1. polar orthorhombic (Pca21) ZrO₂ with Ba on 3.12% of the cation sites and compensating vacancies on 1.56% of the O sites, on a (001) polar-phase template at -2% epitaxial strain, in its own energetically favored orientation, one Zr₃₁BaO₆₃ quasirandom configuration: r2SCAN+rVV10 Bader charge of Ba (average) 1.53 e, Bader charge of Zr (average) 2.68 e, Bader charge of O (average) -1.34 e
2. antipolar orthorhombic (Pbca) HfO2 with Ba on 3.12% of the cation sites and compensating vacancies on 1.56% of the O sites, clamped to the polar phase's (111) plane at -1% biaxial strain, in its own lowest orientation, one quasi-random Hf31BaO63 cell: r2SCAN+rVV10 Bader charge of Ba (average) 1.53 e, Bader charge of Hf (average) 2.72 e, Bader charge of O (average) -1.36 e
3. tetragonal P42/nmc Hf₀.₅Zr₀.₅O₂ with Ba substituting 3.12% of the cation sites and charge-compensating vacancies on 1.56% of the O sites, on a (111) polar-phase template at -3% epitaxial strain, in its own energetically favored orientation, one Zr₁₆Hf₁₅BaO₆₃ quasirandom configuration: r2SCAN+rVV10 (remark: the tetragonal cell is distorted, and is tetragonal only on average) Bader charge of Ba (average) 1.54 e, Bader charge of Hf (average) 2.72 e, Bader charge of Zr (average) 2.68 e, Bader charge of O (average) -1.35 e
4. tetragonal P42/nmc HfO₂ with Ba substituting 6.25% of the cation sites and charge-compensating vacancies on 3.12% of the O sites, zero pressure, one Hf₃₀Ba₂O₆₂ SQS: r2SCAN+rVV10 (remark: the tetragonal cell is distorted, and is tetragonal only on average) Bader charge of Ba (average) 1.54 e, Bader charge of Hf (average) 2.73 e, Bader charge of O (average) -1.37 e